crystal & symmetry & system & theory & remark & result & measured \\
\hline
SnO & - & isolated sheet & r²SCAN & - & EA 2.4 eV & - \\
LuAlO$_{3}$ & R3c & (11$\bar{2}$0) surface plane, 7.9 Å thick film & MACE-MPA-0 (machine-learned potential) & - & surface energy γ 1.2 J m-2 & - \\
Cd$_{3}$MnS$_{4}$ & I$\bar{4}$2m & Ga$_{Cd}$ (site 2 of 2), substituted fraction x = 1/12 & GGA-PBE & doubtful: the moment doesn't fit the electron count, so bands are partly filled on this k-mesh & net spin magnetic moment per cell 19.22 μB; maximum atom-resolved spin moment 4.054 μB & - \\
HfTaC$_{2}$ & R$\bar{3}$m & Cl$_{C}$, 25% Cl substitution & GGA-PBE & - & near-Fermi-level density of states (DOS, window half-width ≈ 0.4 eV) 0.449 states/eV per atom & - \\
ordered Ga$_{0.5}$Al$_{0.5}$Sb & R3m & - & HSE06@PBE & - & theoretical band gap 0.9 eV & - \\
wurtzite GaN & P63mc & (10-10) surface, 5.6 Å film & GGA-PBE & - & theoretical band gap 1.8 eV & bulk GaN (P63mc): band gap 3.44 eV (direct) \\
ordered Hf$_{0.25}$Ti$_{0.75}$ & Pmmm & (110) surface plane, 9.7 Å thick film & GGA-PBE & doubtful: the cells may differ in a second way, such as a distortion that only some of them made, so their differences needn't come from the stated change & surface energy γ 1.6 J m-2 & - \\
monoclinic NbTe2 & C2/m & (010) surface, 5.4 Å film & GGA-PBEsol & - & work function φ 5.1 eV & - \\